formula & symmetry & method & remark & result \\
\hline
rhombohedral Ba$_{3}$Au$_{2}$ & R$\bar{3}$c, no. 167 & r2SCAN meta-GGA & - & interband ε2 (3 eV) 1.1; interband ε2 (5 eV) 4.3 \\
triclinic Ba(OH)I·4H$_{2}$O & P$\bar{1}$, no. 2 & r2SCAN+rVV10 & - & electrons per atom (filled shells, Ba 5p) 6.0; band centre from the valence band top (filled shells, Ba 5p) -10.94 eV; electrons per atom (filled shells, O 2p) 5.1; band centre from the valence band top (filled shells, O 2p) -4.26 eV; electrons per atom (filled shells, H 1s) 0.4; band centre from the valence band top (filled shells, H 1s) -7.23 eV \\
Li2Sn2S3 & C2/m & r2SCAN+SOC & - & valence spin splitting 0.00 meV; valence spin splitting coefficient α 0.00 eV Å; conduction spin splitting 0.00 meV; conduction spin splitting coefficient α 0.00 eV Å \\
tetragonal Hf$_{2}$Co$_{2}$Pt$_{2}$ZnAl & P$\bar{4}$m2, no. 115 & r2SCAN meta-GGA & metallic, and in good metals electrons carry most of the heat & bulk over shear modulus 2.55; longitudinal sound speed 4.57 km/s; transverse sound speed 2.32 km/s; mean sound speed 2.60 km/s; Debye temperature 313 K; minimum lattice thermal conductivity 0.83 W/(m K) \\
Mg$_{2}$Ni$_{3}$Si Laves phase & - & r2SCAN meta-GGA & - & field gradient Vzz (Mg) -0.51 ×10²¹ V/m²; field gradient's asymmetry (Mg) 0.00; quadrupole coupling size (Mg) 2.46 MHz; highest NQR line (Mg) 0.737 MHz; field gradient Vzz (Ni) -3.93 ×10²¹ V/m²; field gradient's asymmetry (Ni) 0.98 \\
triclinic Zn$_{3}$Ta$_{14}$S$_{24}$ & P1, no. 1 & HSE06 hybrid DFT & - & computed band gap 0.08 eV \\
Sc2MgAl & P4/mmm & r2SCAN meta-GGA & - & interband ε2 (3 eV) 11; interband ε2 (5 eV) 8.6 \\
monoclinic Zr$_{6}$B$_{2}$CS$_{3}$ & C2/m, no. 12 & r2SCAN meta-GGA & - & mean Bader charge (Zr) 1.78 e; mean Bader charge (B) -2.12 e; mean Bader charge (C) -2.18 e; mean Bader charge (S) -1.41 e \\
orthorhombic LaPdAg$_{2}$ & Cmcm, no. 63 & r2SCAN meta-GGA & - & electrons per atom (filled shells, Ag 4d) 9.8; band centre from the Fermi level (filled shells, Ag 4d) -4.92 eV \\
tetragonal FeIrCuZn & I$\bar{4}$m2, no. 119 & r2SCAN meta-GGA & - & volume 13.0 Å³/atom \\
cubic MnCoNiZn & F$\bar{4}$3m, no. 216 & r2SCAN meta-GGA & - & absorption of a small sphere in water (400 to 700 nm) 14 μm²/μm³; absorption of a small sphere in water (700 to 1350 nm) 5.9 μm²/μm³ \\
chopinite Mg$_{3}$(PO$_{4}$)$_{2}$ & - & r2SCAN meta-GGA & - & elastic constant (C44) 73.1 GPa; elastic constant (C55) 60.7 GPa; elastic constant (C66) 49.7 GPa; elastic constant (C15) -26.3 GPa; elastic constant (C25) -12.5 GPa; elastic constant (C35) -18.8 GPa \\